Simulation summary

Crystal & Theory & Relative energy (starting structure = 0) [eV] \\
\hline
Si: silicon with 1 As, 2 N and 1 H added, in charge state +1, structure 21ee03 & PBEsol & -0.38 \\